Simulation summary

compound & system & functional & remark & result \\
\hline
a free-standing (100) film of 6 cation layers cut from polar orthorhombic (Pca21) Hf0.5Zr0.5O2 & polar axis c, Hf and Zr in alternate planes, 1×2 cell, bare, doped with 2 Dy for Hf and 1 O vacancy per 51 Å² cell, dopants in the middle layers & r2SCAN on r2SCAN+rVV10 geometries & not checked against measurements; the doped film is only metastable; includes a rearrangement of a face; its sign can depend on which middle layer the dopants took & ΔE$_{vac}$(doped) − ΔE$_{vac}$(undoped), both taken as the originally higher-E$_{vac}$ face minus the originally lower one -0.42 eV \\
a free-standing (0001) film of 7 cation layers cut from wurtzite (P63mc) AlN & 2×2 cell, with 3 × (OH⁻ added on the positive face and H⁺ added on the negative face), doped with 1 In for Al per 33 Å² cell, dopants in the outermost cation layer at the polarization's positive face & r2SCAN+rVV10 & not checked against measurements; sensitive to the arrangement of H & ΔE$_{vac}$(doped) − ΔE$_{vac}$(undoped) with ΔE$_{vac}$ taken as positive minus negative polar face 0.05 eV \\
free-standing (111) slab of polar orthorhombic (Pca21) ZrO$_2$ with 6 cation layers & polar axis c, with 1 × (OH⁻ added on the positive face and H⁺ added on the negative face), doped with 1 Ti for Zr per 46 Å² cell, dopants in the outermost cation layer at the polarization's positive face & PBEsol on r2SCAN+rVV10 geometries & not checked against measurements; sensitive to the arrangement of H & ΔE$_{vac}$(doped) − ΔE$_{vac}$(undoped) with ΔE$_{vac}$ taken as positive minus negative polar face 0.10 eV \\
a free-standing (111) film of 6 cation layers cut from polar orthorhombic (Pca21) Hf0.5Zr0.5O2 & polar axis c, Hf and Zr in alternate planes, 1×2 cell, with 2 × (OH⁻ added on the positive face and H⁺ added on the negative face), doped with 2 Y for Hf and 1 O vacancy per 91 Å² cell, dopants in the middle layers & r2SCAN on r2SCAN+rVV10 geometries & not checked against measurements; sensitive to the arrangement of H; its sign can depend on which middle layer the dopants took & ΔE$_{vac}$(doped) − ΔE$_{vac}$(undoped) with ΔE$_{vac}$ taken as positive minus negative polar face 0.07 eV \\
a free-standing (111) film of 6 cation layers cut from polar orthorhombic (Pca21) Hf0.5Zr0.5O2 & polar axis c, Hf and Zr in alternate planes, with 1 × (OH⁻ added on the positive face and H⁺ added on the negative face), doped with 1 Ge for Hf per 45 Å² cell, dopants in the middle layers & LDA on r2SCAN+rVV10 geometries & not checked against measurements; sensitive to the arrangement of H; its sign can depend on which middle layer the dopants took & ΔE$_{vac}$(doped) − ΔE$_{vac}$(undoped) with ΔE$_{vac}$ taken as positive minus negative polar face 0.26 eV \\
free-standing (001) slab of polar orthorhombic (Pca21) ZrO$_2$ with 6 cation layers & polar axis: c, cell: 1x2 (53 Å²), adsorbates per cell: 2 each of OH⁻ (positive face) and H⁺ (negative face), dopants per cell: 1 Zn on Zr sites (middle layers), O vacancies per cell: 1 & PBEsol on r2SCAN+rVV10 geometries & not checked against measurements; the doped film is only metastable; includes a rearrangement of a face; sensitive to the arrangement of H; its sign can depend on which middle layer the dopants took & ΔE$_{vac}$(doped) − ΔE$_{vac}$(undoped) with ΔE$_{vac}$ taken as positive minus negative polar face -1.42 eV \\
a free-standing (0001) film of 7 cation layers cut from wurtzite (P63mc) GaN & 2×2 cell, with 3 × (OH⁻ added on the positive face and H⁺ added on the negative face), doped with 1 In for Ga per 35 Å² cell, dopants in the outermost cation layer at the polarization's negative face & PBEsol on r2SCAN+rVV10 geometries & not checked against measurements; sensitive to the arrangement of H & ΔE$_{vac}$(doped) − ΔE$_{vac}$(undoped) with ΔE$_{vac}$ taken as positive minus negative polar face 0.02 eV \\
a free-standing (101) film of 6 cation layers cut from tetragonal (P42/nmc) HfO2 & indexed on a 3.6 × 3.6 × 5.2 Å cell, with 2 H2O taken up on each face, doped with 2 Gd for Hf and 1 O vacancy per 45 Å² cell, dopants in the second cation layer at the face with the lower vacuum level before doping & LDA on r2SCAN+rVV10 geometries & not checked against measurements; sensitive to the arrangement of H & ΔE$_{vac}$(doped) − ΔE$_{vac}$(undoped), both taken as the originally higher-E$_{vac}$ face minus the originally lower one 1.06 eV \\
free-standing (100) slab of polar orthorhombic (Pca21) Hf$_{0.5}$Zr$_{0.5}$O$_2$ with 6 cation layers & P along the c axis, layer-ordered Hf/Zr with one cation species per plane, (1×2) in-plane cell, bare surfaces, 2 Nd on Hf sites and 1 O vacancy per 51 Å², dopants at the film centre & LDA on r2SCAN+rVV10 geometries & not checked against measurements; the doped film is only metastable; its sign can depend on which middle layer the dopants took & ΔE$_{vac}$(doped) − ΔE$_{vac}$(undoped), both taken as the originally higher-E$_{vac}$ face minus the originally lower one -0.48 eV \\
t-HfO$_2$ (101) slab in vacuum (P42/nmc, 6 cation layers) & indexed to 3.6 Å × 3.6 Å × 5.2 Å, 2 H$_2$O adsorbed on either face, 2 La for Hf with 1 O vacancy per 45 Å² of cell area, dopants mid-slab & PBEsol on r2SCAN+rVV10 geometries & not checked against measurements; the doped film is only metastable; sensitive to the arrangement of H; its sign can depend on which middle layer the dopants took & ΔE$_{vac}$(doped) − ΔE$_{vac}$(undoped), both taken as the originally higher-E$_{vac}$ face minus the originally lower one -0.58 eV \\
free-standing (001) slab of monoclinic (P21/c) Hf$_{0.5}$Zr$_{0.5}$O$_2$ with 6 cation layers & layer-ordered Hf/Zr, (2×1) surface cell, no adsorbates, 2 Lu on Hf sites with 1 O vacancy per 53 Å² cell, dopants in the middle layers & LDA on r2SCAN+rVV10 geometries & not checked against measurements; its sign can depend on which middle layer the dopants took & ΔE$_{vac}$(doped) − ΔE$_{vac}$(undoped), both taken as the originally higher-E$_{vac}$ face minus the originally lower one 0.13 eV \\
free-standing (001) slab of polar orthorhombic (Pca21) ZrO$_2$ with 6 cation layers & polar c axis, 1 × 2 in-plane cell, 2 OH⁻/H⁺ pairs (OH⁻ added to the positive face, H⁺ to the negative face), La_Zr and F_O co-doping at 1 and 1 per 53 Å² cell, dopants at the positive face in its outermost cation layer & PBEsol on r2SCAN+rVV10 geometries & not checked against measurements; sensitive to the arrangement of H & ΔE$_{vac}$(doped) − ΔE$_{vac}$(undoped) with ΔE$_{vac}$ taken as positive minus negative polar face 0.12 eV \\
free-standing (001) slab of monoclinic (P21/c) Hf$_{0.5}$Zr$_{0.5}$O$_2$ with 6 cation layers & layer-ordered Hf/Zr, (2×1) surface cell, no adsorbates, 1 Mg on Hf sites with 1 O vacancy per 53 Å² cell, dopants in the middle layers & PBEsol on r2SCAN+rVV10 geometries & not checked against measurements; its sign can depend on which middle layer the dopants took & ΔE$_{vac}$(doped) − ΔE$_{vac}$(undoped), both taken as the originally higher-E$_{vac}$ face minus the originally lower one 0.27 eV \\
free-standing (001) slab of polar orthorhombic (Pca21) ZrO$_2$ with 6 cation layers & P along c, 1×2 supercell, 2 × (OH⁻ on the P+ face, H⁺ on the P− face), 1 Nb_Zr and 1 N_O per 53 Å² cell, dopants in the surface cation layer of the P− face & PBEsol on r2SCAN+rVV10 geometries & not checked against measurements; sensitive to the arrangement of H & ΔE$_{vac}$(doped) − ΔE$_{vac}$(undoped) with ΔE$_{vac}$ taken as positive minus negative polar face -1.05 eV \\
a free-standing (101) film of 6 cation layers cut from tetragonal (P42/nmc) ZrO2 & indexed on a 3.6 × 3.6 × 5.2 Å cell, with 2 H2O taken up on each face, doped with 2 N for O and 1 O vacancy per 45 Å² cell, dopants in the second cation layer & r2SCAN on r2SCAN+rVV10 geometries & not checked against measurements; includes a lasting rearrangement of the host; sensitive to the arrangement of H & ΔE$_{vac}$(doped) − ΔE$_{vac}$(undoped) with ΔE$_{vac}$ taken as dopant-side face minus far face -0.53 eV \\
freestanding (0001)-oriented film of wurtzite AlN (P63mc, 7 cation layers thick) & 2×2 surface cell, positive face with 3 OH⁻ added, negative face with 3 H⁺ added, 1 Y replacing Al per 33 Å² cell, located in the positive face's outermost cation layer & PBEsol on r2SCAN+rVV10 geometries & not checked against measurements; includes a lasting rearrangement of the host; sensitive to the arrangement of H & ΔE$_{vac}$(doped) − ΔE$_{vac}$(undoped) with ΔE$_{vac}$ taken as positive minus negative polar face -0.11 eV \\